DFT results

surface reaction CH3CH2CH2(ads) → CH3CH2CH(ads) + H(ads) on the Mo/N-terminated (001) plane of β-Mo2N by harmonic transition-state theory on optB88-vdW//rev-vdW-DF2 (remark: the same calculation in rev-vdW-DF2 missed its lab check on barriers) -> log10 kf(200 °C) in s⁻¹ 7.3, log10 kf(300 °C) in s⁻¹ 8.3, log10 kf(400 °C) in s⁻¹ 8.9, log10 of the backward rate constant in site⁻¹ s⁻¹ at 300 °C and unit coverages 6.2
amorphous-phase InGaZnO4, Ga atom (neighbours O at 1.82, 1.83 and 1.83 Å; H at 1.66 Å; nearest metal Ga at 2.84 Å; 1.66 Å from the defect) at an O vacancy holding one H (charge 0; as H on metal; the missing O was bonded to 1 Ga and 2 Zn; nearest metals Zn at 1.9 Å, Ga at 1.9 Å, Zn at 2.2 Å, Ga at 2.8 Å and Zn at 2.9 Å) by HSE06 on r2SCAN geometries (remark: a learned potential made the glass; the structure isn't a minimum in HSE06; this form is never the stable one in HSE06) -> local s spin magnetization inside the PAW sphere 0.011 electrons, p-orbital spin population in the atom's PAW sphere 0.019 electrons, d component of the site-projected spin magnetisation (PAW sphere) 0.003 electrons
V_O near the a-ZrO2/a-Al2O3 interface, 5.2 Å deep in the a-Al2O3 layer measured from interface 2, bonded to 3 Al by hybrid DFT (HSE06) (remark: one site in one model; shallow levels aren't counted; a lower structure may be missing) -> equilibrium charge state for EF = E_VBM of a-ZrO2 2 e, equilibrium charge state at EF = EC in a-ZrO2 0.00 e
B19 WIr, (100)-oriented single crystal, current in the (100) plane at 90° to [010], completely diffuse boundary scattering at the surfaces by r2SCAN + a Boltzmann size-effect model (remark: not checked against measurements; its bulk resistivity comes from a calculation that missed its lab check) -> 295 K resistivity of a square nanowire, 5 nm × 5 nm cross-section 30.3 μΩ-cm, 295 K resistivity of a square nanowire, 10 nm × 10 nm cross-section 20.5 μΩ-cm, 295 K resistivity of a square nanowire, 20 nm × 20 nm cross-section 15.7 μΩ-cm
nickel monoaluminide (NiAl) (Pm-3m), vacancy-mediated Na diffusion, at a Ni lattice site with a paired Ni vacancy, rich limits bounded by the pure elements or by spontaneously forming vacancies, no competing compounds included by DFT (r2SCAN) (remark: this method missed its lab check; an upper bound; diffusion in real samples may be far faster) -> Ea for diffusion, equilibrium cv, Ni-rich 3.83 eV, Ea for diffusion, equilibrium cv, Al-rich 2.78 eV
Ru(0001)-(2×2) with 0.25 ML of O in hcp sites, surface Ru atom (bonded to H and 9 Ru, and to Al of the adsorbate; 1.2 Å below the adsorbate-free surface's top heavy atom) beside intact adsorbed AlHMe2, coverage = 0.99/nm2 by r2SCAN+rVV10 (remark: partly dissociated, with a bond stretched by over 18%; at best metastable, as a reacted form is lower) -> d(Ru–H) 1.67 Å, min. Ru-Ru bond distance 2.59 Å, longest Ru–Ru bond length 2.73 Å, ruthenium–aluminum bond distance to the adsorbate 2.96 Å
lone Ca atom on a substrate-free pristine 1H-MoS2 single layer by r2SCAN+rVV10 (remark: not checked against measurements; assumes that the spin changes freely) -> through-sheet diffusion barrier from where the atom lands 6.45 eV
BCl3 + PH3 dissociation channel of the isolated BCl3(PH3) molecule by CCSD(T)//ωB97X-D3(BJ) (remark: not checked against measurements) -> bond dissociation energy at 0 K 0.22 eV